Computed values

We ran r2SCAN+rVV10//rev-vdW-DF2 on the reaction Cu(hfac)(cod)(g) + 1/2 SiH(CH3)3(g) → Cu(s) + 1/2 Si(CH3)3(OC(CF3)(CHC(CF3)(O)))(g) + 1/2 Hhfac(g) + cod(g) (Hhfac: hexafluoroacetylacetone (enol), cod: 1,5-cyclooctadiene, hfac: hexafluoroacetylacetonate) (remark: this method missed its lab check, putting depositions too far uphill) and found that its reaction energy from total electronic energies is -0.25 eV, its reaction free energy at 200 °C with each gas at 1 bar is -0.71 eV, its reaction free energy at 300 °C with each gas at 1 bar is -0.80 eV and its reaction free energy at 400 °C with each gas at 1 bar is -0.90 eV.
We ran r2SCAN+rVV10//rev-vdW-DF2 on the reaction Rh(EtCp)(chd)(g) + 2 chd(g) → Rh(s) + 3 C6H6(g) + 7/2 C2H2(g) + 4 H2(g) (chd: 1,3-cyclohexadiene) (remark: this method missed its lab check, putting depositions too far uphill) and found that its reaction energy from total electronic energies is 8.80 eV, its reaction free energy at 200 °C with each gas at 1 bar is 2.54 eV, its reaction free energy at 300 °C with each gas at 1 bar is 1.48 eV and its reaction free energy at 400 °C with each gas at 1 bar is 0.40 eV.